Simulation summary

Fe substituting for Mg in Ba2MgRuO6 (space group Fm-3m) (1 in 4) was studied in HSE06 (remark: not the ground state), where its near-Fermi-level density of states (DOS, window half-width ≈ 0.4 eV) equals 0.027 states/eV per atom, its spin polarization around the Fermi energy equals 96.26 %, its net spin magnetic moment per cell equals 14 μB and its maximum site-projected spin moment equals 4.158 μB.
AlGa5Si6P6 (space group Cm, no. 8) was studied in r2SCAN, where its mean atomic volume equals 20.3 Å^3/atom.
Within r2SCAN+D3(BJ)-ATM, the (11-20) surface of MgCdS2 (space group R3m) (6.1 Å film) is found to have an electron affinity (EA) of 3.42 eV.
Within PBEsol, Be2Mg4Te3Se2S (space group Cm, no. 8) is found to have a me* of 0.23 m0.
The (11-20) surface of PdGaO2 (space group R-3m, no. 166) (4.4 Å film) was studied in r2SCAN, where its specific surface energy equals 1.50 J m⁻².
Within PET-MAD-S 1.6 (machine-learned potential), a neutral Cu-on-Pd antisite in NbPdCu4 (space group F-43m) (24-atom cell, from the pure elements) is found to have an energy of formation of 1.32 eV.
The (100) surface of K2PdS2 (space group Pbam, no. 55) (6.8 Å film) was studied in PET-OMAD-S (machine-learned potential), where its specific surface energy equals 0.24 J m⁻².
A neutral Al-on-Pt antisite (Al(Pt)) (next to 6 Al and 2 Cu) in Pt2CuAl3 (space group P-4m2, no. 115) (24-atom cell, from the pure elements) was studied in r2SCAN+SOC (remark: doubtful: it includes the strain energy of another functional's geometry), where its energy of formation equals 2.47 eV.